Calculated properties

With HSE, we obtain for a (110)-oriented surface of Sc8Y [No. 139] (13.8 Å film) (remark: doubtful: it includes the strain energy of another functional's geometry) a surface energy per unit area of 1.2 J/m².
Calculations on Rh3Sc2Sn2 [No. 160] with r2SCAN+SOC yield a density of states N(E) averaged over approximately EF ± 0.4 eV of 0.399 states/eV per atom.
With EAM (force field), we obtain for Ni7Pd3 [No. 187] an incompressibility of 137 GPa.
With optB88-vdW, we obtain for a (001) film of Ba3Pd3Cu (about 15 Å thick (on the ordered crystal's own axes), with Zn for the outermost Pd) a density of states N(E) averaged over approximately EF ± 0.2 eV of 0.606 states/eV per atom.
With r²SCAN, we obtain for a (10-10)-oriented surface of BiCu2Sn [No. 164] (7.3 Å film) an average nearest-neighbor distance of 2.574 Å, a film thickness measured between the outermost atomic centers of 6.194 Å and a shortest interatomic distance d_min of 2.433 Å.
Calculations on a Rh_Ag^0 center in Ag2Mg6Rh [No. 164] (36-atom cell, from the pure elements) with GGA-PBEsol yield an E_form of -0.6 eV.
Calculations on Al9BaFe2 [No. 191] with LDA yield a density of states N(E) averaged over approximately EF ± 0.4 eV of 0.590 states/eV per atom.
Calculations on Cd4InMnRh6 [No. 38] with r²SCAN yield a theoretical energy band gap of 0.0 eV.
With r²SCAN, we obtain for the (100) surface of UOS [P4/nmm] (3.7 Å film) (remark: doubtful) an E_vac − EF of 4.5 eV.
Calculations on a Ge_Pb center in CPbY3 [No. 221] (1 in 8) with r²SCAN yield a cell parameter a of 4.898 Å, an average nearest-neighbor distance at the 12-coordinate dopant site of 3.414 Å and a volume change per atom of -0.769 %.
With LDA, we obtain for a P_Se center (site 2 of 4) in GaIn2SSe2 [No. 156] (1 in 16) (remark: doubtful: the moment doesn't fit the electron count, so bands are partly filled on this k-mesh) a total magnetic moment per cell of 0.777 μB and a largest on-site spin moment of 0.291 μB.
Calculations on a (110)-oriented surface of As3Ga2In [No. 20] (16.5 Å film) with r²SCAN yield an average nearest-neighbor distance of 2.510 Å, a film thickness measured between the outermost atomic centers of 15.28 Å and a shortest interatomic distance d_min of 2.432 Å.
Calculations on a neutral Ti vacancy in Zr3Ti3NiSb2 [P31m] (27-atom cell, from the pure elements) with PET-OMat-S (machine-learned potential) yield an E_form of 2.3 eV.
With GGA-PBEsol, we obtain for Ge2SnTe4 [No. 12] a heat of formation of -0.1 eV/atom.
Calculations on a P_i^0 center in Mo2P3 [No. 187] (35-atom cell) with r²SCAN yield a density of states N(E) averaged over approximately EF ± 0.4 eV of 0.334 states/eV per atom.
Calculations on the (110) surface of VW3 [Fm-3m] (8.8 Å film) with WC (remark: doubtful: it includes the strain energy of another functional's geometry) yield a surface energy per unit area of 3.4 J/m².
Calculations on Ge2Si [No. 164] with PET-OMAD-S (machine-learned potential) yield an average volume per atom of 22 Å3/atom.
With GGA-PBEsol, we obtain for a Mo_Ti center in L21 AlPd2Ti (1 in 8) a substitutional energy of 2.3 eV.
Calculations on CdNaRbSe2 [No. 66] with GGA-PBEsol yield an incompressibility of 18 GPa.
Calculations on Ag2CdSe2SiTe2 [No. 5] with r²SCAN yield a cell parameter a of 13.67 Å, a b-axis length of 6.082 Å, a c of 6.042 Å and a conventional unit-cell parameter β of 114.9 deg.
Calculations on a (010)-oriented surface of orthorhombic gersdorffite (AsNiS) (11.2 Å film) with HSE yield a theoretical energy band gap of 0.0 eV.
With PET-MAD-S 1.6 (machine-learned potential), we obtain for a (100)-oriented surface of GaRhSr [No. 129] (17.4 Å film) a surface energy per unit area of 1.0 J/m².
With r²SCAN, we obtain for In2Al [C2/c] an average volume per atom of 23 Å3/atom.
Calculations on a (100)-oriented surface of Al4RhRu3 [No. 139] (6.3 Å film) with r²SCAN yield an average nearest-neighbor distance of 2.551 Å, a film thickness measured between the outermost atomic centers of 4.191 Å and a shortest interatomic distance d_min of 2.538 Å.